Calculated properties

[PBE+D3] Ga3AlN4 [Pm], -2% biaxial strain in the (001) plane: m_e* = 0.22 m₀
[PBEsol] tetragonal ZrO₂, uniaxially strained by +0.5% along [001]: m_e* = 0.77 m₀